Calculated properties

Q: What does HSE06 give for MgAg₂GeS₄ (P4̄2m)?
A: The calculated minimum direct energy gap is 1.835 eV.

Task: estimate the HSE06 result for Mg₂CdZn₃Te₆ (P3m1) ((0001) in-plane biaxial strain of +0.8%).
Answer: calculated minimum direct energy gap 2.049 eV

Task: estimate the DSH result for Mg₂CuInSe₄ (I4̄2m).
Answer: calculated minimum direct energy gap 2.564 eV

Task: estimate the HSE06 result for GeBi₂SeTe₃ (R3m) (remark: doubtful).
Answer: calculated minimum direct energy gap 0.278 eV

Q: What does HSE06 give for Rb₂AcYTe₄ (P2/m)?
A: The calculated minimum direct energy gap is 2.296 eV.

Task: estimate the r2SCAN result for Zn₂GeSiP₄ (I4̄).
Answer: calculated minimum direct energy gap 1.659 eV

Q: What does DD-RSH-CAM give for MgZnSe2 (P-4m2) (+1.5% biaxial strain in the (001) plane)?
A: The calculated minimum direct energy gap is 3.295 eV.

Task: estimate the evGW@r2SCAN result for BaSrScNbO₆ (Cm) ((001) in-plane biaxial strain of +1%).
Answer: calculated minimum direct energy gap 5.223 eV